Simulation summary

Crystal	Symmetry	System	Method	min. optical phonon freq. at Γ (imag. as negative) [1/cm]
ordered SrHf0.5Zr0.5O3	P4/m	-	MACE-MPA-0+D3(BJ) (machine-learned potential)	36.74
Ba2O6TaTi	P4/mmm	-	PET-OMat-S (machine-learned potential)	98.10
In2TeSe	R3m	-	PET-MAD-S 1.6+D3(BJ) (machine-learned potential)	35.10
Cu2Nb4O11	C2/m	-	SevenNet-0+D3(BJ) (machine-learned potential)	35.22
NiRu2	P-3m1	-	DFT-LDA	111.0
lonsdaleite-type Sn	-	-	DFT (PBEsol)	25.01
NdAu2Sn2	I4/mmm	-	MACE-MPA-0 (machine-learned potential)	-43.58
PdPt3S3Te	Pm	-	DFT (PBEsol)	27.33
stannite Cu2CdSiTe4	I-42m	-	SevenNet-0+D3(BJ) (machine-learned potential)	28.48
ordered In0.5Ga0.5S	P-6m2	+3% uniaxial strain parallel to [0001]	PBE+D3(BJ)	23.66
zircon-type O4PSc	I41/amd	-	DFT (PBE)	126.3
CaMg4Y	F-43m	-	MACE-MPA-0 (machine-learned potential)	102.0
CoIn2Ni	P4/mmm	-	MACE-MPA-0 (machine-learned potential)	102.2
InGaAlAs3	P3m1	-	GFN1-xTB (tight binding)	13.85
kotulskite (PdTe)	P63/mmc	-	PET-MAD-S 1.6 (machine-learned potential)	61.99
Ba2LiO4Sb	P4/mmm	-	SevenNet-0 (machine-learned potential)	-74.80